diamond (carbon), interstitial Co atom, -1 charge state, 1 × 10²⁰ defects per cm³, at 300 K within the relaxation time approximation, excluding scattering by free carriers
functional: HSE06 (partly with r2SCAN force constants) + T-matrix and Boltzmann transport
remark: the same calculation in r2SCAN missed its lab check on dopants that give free carriers; from a small supercell, whose images affect the defect strongly
phonon frequency (below which 50% of the heat is carried): 3.8 THz
phonon mean free path (below which 50% of the heat is carried): 1100 nm

BN [F-43m], C on B's site, charge -1, C relaxed off the site, no free-carrier scattering, 1e20 defects/cm³, 300 K, relaxation-time approximation
functional: PBEsol (partly with r2SCAN force constants) + T-matrix and Boltzmann transport
remark: the same calculation in r2SCAN missed its lab check on dopants that give free carriers; the defect's scattering is probably a little low
phonon frequency (below which 50% of the heat is carried): 7.0 THz
phonon mean free path (below which 50% of the heat is carried): 440 nm

zinc-blende GaP [F-43m], N on P's site, neutral, 1e20 defects/cm³, 300 K, relaxation-time approximation
functional: PBEsol (partly with r2SCAN force constants) + T-matrix and Boltzmann transport
remark: the same calculation in r2SCAN missed its lab check
phonon frequency (below which 50% of the heat is carried): 1.8 THz
phonon mean free path (below which 50% of the heat is carried): 700 nm

zinc-blende GeSi, interstitial O atom, single-mode relaxation time approximation, ordered lattice, neutral defects, n_def = 1e20 cm⁻³, T = 300 K
functional: PBEsol (partly with r2SCAN force constants) + T-matrix and Boltzmann transport
remark: the same calculation in r2SCAN missed its lab check; from a small supercell, whose images affect the defect strongly; the real, disordered material conducts heat much less well; rough, as an atom is too loosely held to be harmonic
phonon frequency (below which 50% of the heat is carried): 1.6 THz
phonon mean free path (below which 50% of the heat is carried): 940 nm

wurtzite gallium nitride [P63mc, No. 186], Mg substituting for Ga, -1 charge state, 1 × 10²⁰ defects per cm³, at 300 K within the relaxation time approximation, excluding scattering by free carriers
functional: r2SCAN + T-matrix and Boltzmann transport
remark: this method missed its lab check on dopants that give free carriers; the defect's scattering is probably a little low
phonon frequency (below which 50% of the heat is carried): 2.5 THz
phonon mean free path (below which 50% of the heat is carried): 630 nm

monoclinic gallium oxide, N substituting for O, threefold (two tetrahedral Ga neighbors) O site, neutral, 1 unpaired electron, 1e20 defects/cm³, 300 K, relaxation-time approximation
functional: r2SCAN + T-matrix and Boltzmann transport
remark: this method missed its lab check; leaves out scattering by the defect's spin or reorientation
phonon frequency (below which 50% of the heat is carried): 2.3 THz
phonon mean free path (below which 50% of the heat is carried): 83 nm

ZB gallium arsenide, F substituting for As, charge state +2, off-center F, free-carrier scattering neglected, defect concentration 1×10²⁰ cm⁻³, 300 K, RTA
functional: HSE06 (partly with r2SCAN force constants) + T-matrix and Boltzmann transport
remark: the same calculation in r2SCAN missed its lab check on dopants that give free carriers; the defect's scattering is probably a little low
phonon frequency (below which 50% of the heat is carried): 1.2 THz
phonon mean free path (below which 50% of the heat is carried): 190 nm

diamond cubic silicon, substitutional Y, charge state +1, off-center Y, free-carrier scattering neglected, defect concentration 1×10²⁰ cm⁻³, 300 K, RTA
functional: r2SCAN + T-matrix and Boltzmann transport
remark: this method missed its lab check on dopants that give free carriers; rough, as its electronic state depends on the k-points; sensitive to a small gap between the defect's levels
phonon frequency (below which 50% of the heat is carried): 1.1 THz
phonon mean free path (below which 50% of the heat is carried): 1900 nm

cubic boron arsenide, Sb substituting for As, 1e20 neutral defects per cm³ at 300 K, in the relaxation time approximation
functional: HSE06 (partly with r2SCAN force constants) + T-matrix and Boltzmann transport
remark: the same calculation in r2SCAN missed its lab check
phonon frequency (below which 50% of the heat is carried): 4.6 THz
phonon mean free path (below which 50% of the heat is carried): 220 nm

monoclinic zirconia, oxygen vacancies, fourfold-coordinated O site, +2 charge state, free-carrier scattering neglected, defect concentration 1×10²⁰ cm⁻³, T = 300 K, RTA
functional: r2SCAN + T-matrix and Boltzmann transport
remark: this method missed its lab check on dopants that give free carriers; the defect's scattering is probably a little low; the host's anharmonic force constants fit less well than usual; a lower structure may have been missed; this charge state may not be the stable one
phonon frequency (below which 50% of the heat is carried): 2.6 THz
phonon mean free path (below which 50% of the heat is carried): 25 nm

wurtzite aluminum nitride [P63mc, No. 186], Ir substituting for Al, +2 charge state, 1 × 10²⁰ defects per cm³, at 300 K within the relaxation time approximation, excluding scattering by free carriers
functional: HSE06 (partly with r2SCAN force constants) + T-matrix and Boltzmann transport
remark: the same calculation in r2SCAN missed its lab check on dopants that give free carriers; the defect's scattering is probably a little low; from a small supercell, whose images affect the defect strongly
phonon frequency (below which 50% of the heat is carried): 6.7 THz
phonon mean free path (below which 50% of the heat is carried): 47 nm

zinc-blende silicon carbide, Mn substituting for C, relaxation time approximation at 300 K, 1 × 10²⁰ defects per cm³ in the +2 charge state, 3 unpaired spins each, manganese displaced to an interstitial-like position next to its vacated site, excluding scattering by free carriers
functional: r2SCAN + T-matrix and Boltzmann transport
remark: this method missed its lab check on dopants that give free carriers; the defect's scattering is probably a little low; leaves out scattering by the defect's spin or reorientation; may not be converged in the phonon mesh
phonon frequency (below which 50% of the heat is carried): 1.9 THz
phonon mean free path (below which 50% of the heat is carried): 4000 nm

diamond-cubic germanium [Fd-3m, No. 227], interstitial H atom, +1 charge state, 1 × 10²⁰ defects per cm³, at 300 K within the relaxation time approximation, excluding scattering by free carriers
functional: r2SCAN + T-matrix and Boltzmann transport
remark: this method missed its lab check on dopants that give free carriers; rough, as an atom is too loosely held to be harmonic
phonon frequency (below which 50% of the heat is carried): 1.4 THz
phonon mean free path (below which 50% of the heat is carried): 470 nm

AlSb [F-43m], Sn on Sb's site, charge -1, no free-carrier scattering, 1e20 defects/cm³, 300 K, relaxation-time approximation
functional: r2SCAN + T-matrix and Boltzmann transport
remark: this method missed its lab check on dopants that give free carriers; the defect's scattering is probably a little low; the change in the bonds probably reaches beyond the atoms calculated
phonon frequency (below which 50% of the heat is carried): 1.7 THz
phonon mean free path (below which 50% of the heat is carried): 380 nm

bixbyite indium oxide, vanadium substituting for In, 1 × 10²⁰ cm⁻³ defects in the +2 charge state on C2 indium sites, relaxation time approximation at 300 K, excluding phonon scattering by free carriers
functional: PBEsol (partly with r2SCAN force constants) + T-matrix and Boltzmann transport
remark: the same calculation in r2SCAN missed its lab check on dopants that give free carriers; the defect's scattering is probably a little low
phonon frequency (below which 50% of the heat is carried): 1.3 THz
phonon mean free path (below which 50% of the heat is carried): 140 nm

zinc-blende indium phosphide [F-43m, No. 216], Nb substituting for In, neutral defect with 2 unpaired electrons, concentration 1 × 10²⁰ cm⁻³, T = 300 K, RTA
functional: HSE06 (partly with r2SCAN force constants) + T-matrix and Boltzmann transport
remark: the same calculation in r2SCAN missed its lab check; leaves out scattering by the defect's spin or reorientation; from a small supercell, whose images affect the defect strongly
phonon frequency (below which 50% of the heat is carried): 1.4 THz
phonon mean free path (below which 50% of the heat is carried): 580 nm

ZnInGaO4 [R3m], Pt on In's site, ordered model, charge +1, no free-carrier scattering, 1e20 defects/cm³, 300 K, relaxation-time approximation
functional: PBEsol (partly with r2SCAN force constants) + T-matrix and Boltzmann transport
remark: the same calculation in r2SCAN missed its lab check on dopants that give free carriers; the defect's scattering is probably a little low; the real, disordered material conducts heat much less well
phonon frequency (below which 50% of the heat is carried): 1.6 THz
phonon mean free path (below which 50% of the heat is carried): 220 nm

periclase (magnesium oxide), Ni substituting for Mg, +2 charge state, 1 × 10²⁰ defects per cm³, at 300 K within the relaxation time approximation, excluding scattering by free carriers
functional: r2SCAN + T-matrix and Boltzmann transport
remark: this method missed its lab check on dopants that give free carriers; the defect's scattering is probably a little low
phonon frequency (below which 50% of the heat is carried): 5.7 THz
phonon mean free path (below which 50% of the heat is carried): 34 nm

β-Si3N4 [P63/m], Pt on Si's site, charge -4, Pt relaxed off the site, no free-carrier scattering, 1e20 defects/cm³, 300 K, relaxation-time approximation
functional: PBEsol (partly with r2SCAN force constants) + T-matrix and Boltzmann transport
remark: the same calculation in r2SCAN missed its lab check on dopants that give free carriers; the defect's scattering is probably a little low; this method makes the pure crystal's conductivity far too high
phonon frequency (below which 50% of the heat is carried): 4.8 THz
phonon mean free path (below which 50% of the heat is carried): 29 nm

zinc-blende BP [F-43m], interstitial Mg, charge +2, no free-carrier scattering, 1e20 defects/cm³, 300 K, relaxation-time approximation
functional: r2SCAN + T-matrix and Boltzmann transport
remark: this method missed its lab check on dopants that give free carriers
phonon frequency (below which 50% of the heat is carried): 3.9 THz
phonon mean free path (below which 50% of the heat is carried): 850 nm

rutile germanium dioxide, S substituting for O, 1e20 neutral defects per cm³ at 300 K, in the relaxation time approximation
functional: HSE06 (partly with r2SCAN force constants) + T-matrix and Boltzmann transport
remark: the same calculation in r2SCAN missed its lab check
phonon frequency (below which 50% of the heat is carried): 4.0 THz
phonon mean free path (below which 50% of the heat is carried): 49 nm